DFT results

| Crystal | Symmetry | System | Theory | Remark | Result |
|---|---|---|---|---|---|
| SiP (silicon phosphide) | - | nanosheet | r2SCAN | - | electron affinity χ 3.88 eV |
| orthorhombic CsK3Ag4Ti2Te8 | Amm2, No. 38 | - | HSE06 | doubtful: it includes the strain energy of another functional's geometry | excess enthalpy over a mechanical mixture of P42/mcm Cs2Ag2TiTe4 and P42/mcm K2Ag2TiTe4 1.747 meV atom⁻¹ |